Simulation summary

r2SCAN+rVV10 run on CaReBr5Cl [P1] (remark: not the ground state) finished: volume per atom = 30.3 Å³/atom
MS0 run on ScZr3Ge2 [P-4m2] finished: volume per atom = 19.9 Å³/atom
GFN1-xTB (tight binding) run on Al2PAs [P3m1] finished: volume per atom = 21.4 Å³/atom
HSE06 run on ZnIrBa2N [P4/mmm, #123], +2% strain applied along the [110] axis finished: volume per atom = 25.5 Å³/atom